| Crystal | Symmetry | Case | Method | Remark | Result |
|---|---|---|---|---|---|
| monoclinic PbMg7Hg8O16 | No. 12 | - | PBEsol | - | ΔHf -1.5 eV atom⁻¹ |
| tetragonal AgIn3As2Se2 | No. 115 | - | the study of doping limits (r2SCAN, against HSE06's band edges) | - | n-type dopability limit below the conduction-band minimum (CBM) -0.65 eV |
| tetragonal NbPt6Cd | No. 123 | - | r²SCAN | - | shear modulus μ 87 GPa; Young's modulus 233 GPa |
| Zn2GeSiN4 | P21 | (302) surface | r²SCAN | may be polar | surface energy γ 2.1 J m⁻² |
| rhombohedral FeCo3Ni3 | No. 160 | (0001) slab, slab: large | r²SCAN | - | E_ads(H) from r2SCAN -0.50 eV; r²SCAN adsorption energy of CO -1.655 eV; r²SCAN adsorption energy difference ΔE_H − ΔE_CO 1.15 eV |
| Ba8ZrW16O51(TeO3)7 | Cm | - | HSE06 | - | bandgap calculated with spin–orbit coupling (SOC) 4.05 eV |
| rhombohedral Bi2TeS2 | No. 160 | - | r²SCAN | - | total magnetic moment per atom 0.0 μB per atom |
| CaTa2Ru3 | P-3m1 | - | r²SCAN | - | total magnetic moment per atom 0.0 μB per atom |